First-principles data

Calculations on the etch step (*C)SiH3 + H(g) → *C• + SiH4(g) (H• breaking the last Si-C back bond, from the Si side; once the site has reacted with 2 H2) on 4H-SiC(0001):H (1 H per top Si) (0.98 nm² supercell) with RPBE//r2SCAN+rVV10 (remark: r2SCAN+rVV10 missed its lab check on barriers; a lower path may exist; may include the relief of strain in an etched pit; on the hexagonally stacked one of this polytype's two terraces; semilocal DFT tends to lower or remove radicals' barriers) yield a reverse activation energy relative to the adsorbed products of 2.76 eV. With HSE06, we obtain for a dangling bond of N3≡Ga• type near the SiO2 interface with both polar faces of GaN (0.7 Å into the GaN from interface 1, the Ga face, (0001), of GaN against SiO2, total charge 0, reaction: among the atoms of Ga-H + HF, a step that breaks Ga-H and F-H and forms Ga-F, Ga-H and H-H) (remark: one path at one site in one model; a more direct path may be much lower; an end point may not be fully relaxed; the path dips below its end; not checked against measurements) a reverse barrier of 0.06 eV.